We ran r2SCAN+rVV10 on an O atom (bonded to H and P; accepting an H bond from O, donating an H bond to O; one of 2 alike) of intact adsorbed BuPO3H2 on dried amorphous SiO2, with strained, exposed Si and 1.4 free OH per nm² (coverage 0.69 per nm²) (remark: one small patch, and a learned potential made the glass; the surface is metastable, as it has a lower form; at best metastable, as a reacted form is lower) and found that its internuclear distance of the oxygen-hydrogen bond is 1.04 Å, its internuclear distance of the oxygen-phosphorus bond is 1.56 Å, its H···acceptor distance of the hydrogen bond accepted from O is 1.94 Å, its length of the hydrogen bond donated to oxygen, measured between H and the acceptor is 1.52 Å and its z coordinate relative to the highest non-hydrogen atom of the slab without adsorbate is 0.5 Å.
We ran r2SCAN+rVV10 on a surface O atom (bonded to H and 2 Al; donating an H bond to O; 1.3 Å below the surface's top heavy atom) of amorphous Al2O3 with 7.2 OH per nm² (remark: one small patch, and a learned potential made the glass; the surface is metastable, as it has a lower form) and found that its internuclear distance of the oxygen-hydrogen bond is 0.98 Å, its shortest O–Al bond is 1.85 Å, its maximum O–Al bond length is 1.87 Å and its length of the hydrogen bond donated to oxygen, measured between H and the acceptor is 1.89 Å.
We ran r2SCAN+rVV10 on an O atom (bonded to H and C, and to Hf of the surface; donating an H bond to O) of intact adsorbed acetylacetone (enol) on clean m-HfO₂(1̄11) (coverage 0.76 per nm²) (remark: at best metastable, as a reacted form is lower) and found that its internuclear distance of the oxygen-hydrogen bond is 1.01 Å, its internuclear distance of the oxygen-carbon bond is 1.46 Å, its interatomic distance of the O-Hf bond (adsorbate to substrate) is 2.23 Å, its length of the hydrogen bond donated to oxygen, measured between H and the acceptor is 1.61 Å and its z coordinate relative to the highest non-hydrogen atom of the slab without adsorbate is 1.2 Å.
When a surface O atom (bonded to H, and to P of the adsorbate; 1.8 Å above the adsorbate-free surface's top heavy atom) beside reacted PH3 (split into HP (on Ir and O), OH (with O from the slab, with no bond to the surface) and H (on Ir)) on p(2×2)-O/Ir(111) (0.25 ML, fcc hollow) (coverage 0.98 per nm²) is calculated with r2SCAN+rVV10 (remark: other products may be lower), the internuclear distance of the oxygen-hydrogen bond is 0.97 Å and the oxygen–phosphorus bond distance to the adsorbate is 1.61 Å.
We ran r2SCAN+rVV10 on a surface O atom (bonded to H and 2 Zr; 0.1 Å above the adsorbate-free surface's top heavy atom) beside reacted HF (split into F (on Zr) and H (on O)) on clean m-ZrO₂(1̄11) (coverage 0.75 per nm²) (remark: other products may be lower) and found that its internuclear distance of the oxygen-hydrogen bond is 0.96 Å and its internuclear distance of the oxygen-zirconium bond is 2.19 Å.
We ran r2SCAN+rVV10 on an O atom (bonded to H and C, and to Ru of the surface; donating an H bond to O) of intact adsorbed iPrOH on Ru(0001) surface with a 1/4 ML p(2×2) oxygen adlayer in hcp hollow sites (coverage 0.99 per nm²) and found that its internuclear distance of the oxygen-hydrogen bond is 0.97 Å, its internuclear distance of the oxygen-carbon bond is 1.47 Å, its interatomic distance of the O-Ru bond (adsorbate to substrate) is 2.19 Å, its length of the hydrogen bond donated to oxygen, measured between H and the acceptor is 2.26 Å and its z coordinate relative to the highest non-hydrogen atom of the slab without adsorbate is 1.0 Å.
We ran r2SCAN+rVV10 on a surface O atom (bonded to H and Zn, and to Si of the adsorbate; donating an H bond to Cl; 0.4 Å above the adsorbate-free surface's top heavy atom) beside reacted SiMe3Cl (split into C3H9Si (on O) and Cl (on In)) on a-InGaZnO₄ (6.9 OH/nm²) (coverage 0.86 per nm²) (remark: one small patch, and a learned potential made the glass; the surface is metastable, as it has a lower form; other products may be lower) and found that its internuclear distance of the oxygen-hydrogen bond is 0.98 Å, its internuclear distance of the oxygen-zinc bond is 2.09 Å, its oxygen–silicon bond distance to the adsorbate is 1.70 Å and its length of the hydrogen bond donated to chlorine, measured between H and the acceptor is 2.13 Å.
When an O atom (bonded to H and C) of intact adsorbed acetic acid on clean Cu(111) (coverage 1.14 per nm²) is calculated with r2SCAN+rVV10, the internuclear distance of the oxygen-hydrogen bond is 0.99 Å, the internuclear distance of the oxygen-carbon bond is 1.32 Å and the z coordinate relative to the highest non-hydrogen atom of the slab without adsorbate is 3.0 Å.
When a surface O atom (bonded to H and Ga, and to Hf of the adsorbate; donating an H bond to O; level with the adsorbate-free surface's top heavy atom; one of 3 alike) beside the adsorbed product of the step O-H* + HfCl4 → O-HfCl3* + HCl on GaN(0001) with OH (θ = 3/4) and H₂O (θ = 1/4) coadsorbed on separate top-layer Ga atoms (coverage 0.95 per nm²) is calculated with r2SCAN+rVV10 (remark: the slab has an unscreened polarization field; the surface is metastable, as it has a lower form; the product may have lower forms), the internuclear distance of the oxygen-hydrogen bond is 0.99 Å, the internuclear distance of the oxygen-gallium bond is 1.88 Å, the oxygen–hafnium bond distance to the adsorbate is 2.18 Å and the length of the hydrogen bond donated to oxygen, measured between H and the acceptor is 1.98 Å.
When a surface O atom (bonded to H and 3 Zn; donating an H bond to O; 1.6 Å below the surface's top heavy atom; one of 4 alike) of hydroxylated wurtzite ZnO(10-10), with 3.0 terminal OH, 3.0 bridging OH and 3.0 H2O per nm² is calculated with r2SCAN+rVV10, the internuclear distance of the oxygen-hydrogen bond is 0.99 Å, the shortest O–Zn bond is 2.01 Å, the maximum O–Zn bond length is 2.04 Å and the length of the hydrogen bond donated to oxygen, measured between H and the acceptor is 1.77 Å.
We ran r2SCAN+rVV10 on an O atom (bonded to H and O; donating an H bond to N) of intact adsorbed H2O2 on bare TiN(100) surface (coverage 0.86 per nm²) (remark: at best metastable, as a reacted form is lower) and found that its internuclear distance of the oxygen-hydrogen bond is 1.00 Å, its length of the O–O bond is 1.46 Å, its length of the hydrogen bond donated to nitrogen, measured between H and the acceptor is 1.81 Å and its z coordinate relative to the highest non-hydrogen atom of the slab without adsorbate is 2.7 Å.
When an O atom (in OH; bonded to H, and to 3 Ta of the surface) of reacted H2O (split into OH (on Ta) and H (on Ta)) on clean Ta(110) (coverage 0.81 per nm²) is calculated with r2SCAN+rVV10 (remark: other products may be lower), the internuclear distance of the oxygen-hydrogen bond is 0.96 Å, the d_min(O_ads–Ta_surf) is 2.18 Å, the d_max(O–Ta_surf) is 2.23 Å and the z coordinate relative to the highest non-hydrogen atom of the slab without adsorbate is 1.3 Å.